Calculated properties

Formula & Symmetry & System & Theory & Result \\
\hline
HfTeHI & #160 & - & HISS+SOC & calculated electronic band gap 1.96 eV \\
LaYAgCu & #99 & (110) surface plane, 5.0 Å thin film & DFT-r2SCAN & γ$_{surf}$ 0.95 J m⁻² \\